First-principles data

Formula, Case, Theory, Remark, Smallest-magnitude principal value of the ⁶⁹Ga hyperfine tensor [MHz], ⁶⁹Ga A-tensor eigenvalue of intermediate magnitude [MHz], Principal value of A(⁶⁹Ga) with the greatest magnitude [MHz]
Ga1 N1, "complex formed by a vacancy on the Ga sublattice and an Al-on-Ga substitution, charge -1, spin 1, about C1 symmetry, nucleus: Ga with 4 N at 1.92 to 1.96 Å, 1.92 Å from the atom with the most spin, the highest in isotropic coupling's size of 3 such", HSE06, the isotropic part lacks core polarization, -50.4, -51.6, -52.3